1. α-cristobalite SiO2(101) with 4.9 single silanols per nm², reaction O-Hf(NEt2)3* + H2O → O-Hf(NEt2)2(OH)* + HNEt2 (co-reactant's ligand exchange; following O-H* + Hf(NEt2)4 → O-Hf(NEt2)3* + HNEt2; the grafted Hf is bonded to one O and one OH of the surface), 1.63 nm² cell: r2SCAN+rVV10 Bader charge on the reacting Hf atom in the transition state 2.50 e, Bader charge on the reacting N atom in the transition state -1.27 e
2. pristine Ru(0001), reaction HfCl4 → HfCl3* + Cl* at a full inhibitor layer of diethyl disulfide (bound by Et2S2 → 2 C2H5S*; 2.5 per nm²), slab cell with a surface area of 1.57 nm²: r2SCAN+rVV10 (remark: the inhibitors move aside, over an unknown barrier) Bader charge on the reacting Hf atom in the transition state 2.17 e, Bader charge on the reacting Cl atom in the transition state -0.60 e
3. amorphous HfO2 surface with an OH density of 6.7 nm⁻², reaction C6H6N* + H2 → aniline + H* at a full inhibitor layer of aniline (bound by aniline + OH* → C6H6N* + H2O; 4.2 per nm²), slab cell with a surface area of 1.19 nm²: r2SCAN+rVV10 (remark: one patch of a glass that a learned potential made) Bader charge on the reacting Hf atom in the transition state 2.66 e, Bader charge on the reacting N atom in the transition state -1.29 e
4. β-Si3N4(0001) with 6.0 NH2 and 6.0 NH per nm², reaction N-Hf(NEtMe)3* + NH3 → N-Hf(NH2)(NEtMe)2* + HNEtMe (co-reactant's ligand exchange; following N-H* + Hf(NEtMe)4 → N-Hf(NEtMe)3* + HNEtMe; the grafted Hf is bonded to one NH and one NH2 of the surface), 1.50 nm² cell: r2SCAN+rVV10 Bader charge on the reacting Hf atom in the transition state 2.49 e, Bader charge on the reacting H atom in the transition state 0.48 e
5. hydroxylated monoclinic ZrO2(001) surface with a bridging OH density of 7.5 nm⁻², reaction O-Hf(NEtMe)3* + H2O → O-Hf(NEtMe)2(OH)* + HNEtMe (co-reactant's ligand exchange; following O-H* + Hf(NEtMe)4 → O-Hf(NEtMe)3* + HNEtMe; the grafted Hf is bonded to two O and one OH of the surface), lateral cell area of 1.07 nm²: r2SCAN+rVV10 Bader charge on the reacting Hf atom in the transition state 2.61 e, Bader charge on the reacting N atom in the transition state -1.24 e, Bader charge on the reacting O atom in the transition state -1.23 e, Bader charge on the reacting H atom in the transition state 0.60 e
6. pristine Cu(111), reaction HfCl4 → HfCl3* + Cl* at a full inhibitor layer of acetylacetone (enol) (bound by Hacac → C5H7O2* + ½ H2; 2.7 per nm²), slab cell with a surface area of 1.48 nm²: r2SCAN+rVV10 (remark: the inhibitors move aside, over an unknown barrier) Bader charge on the reacting Hf atom in the transition state 2.42 e, Bader charge on the reacting Cl atom in the transition state -0.61 e